Computed values

GaHgCsTe3 in C2/c by r2SCAN meta-GGA -> K_0 21 GPa